Computed values

isolated slab with 6 metal-atom layers built from bulk P21/c HfO2 in the (-111) orientation, 2 H2O per face per 44 Å² cell, with 2 Al substituting Hf and 1 O vacancy in the same cell, dopants in cation layer 2 / PBEsol on r2SCAN+rVV10 geometries (remark: the same calculation in r2SCAN+rVV10 missed its lab check) / ΔE_seg vs. mid-slab site (< 0 if segregation is favored) -0.363 eV per Al
a free-standing (101) film of 6 cation layers cut from tetragonal (P42/nmc) ZrO2, indexed on a 3.6 × 3.6 × 5.2 Å cell, bare, doped with 1 Al for Zr and 1 F for O per 45 Å² cell, dopants in the outermost cation layer / r2SCAN+rVV10 (remark: this method missed its lab check) / ΔE_seg vs. mid-slab site (< 0 if segregation is favored) -1.018 eV per Al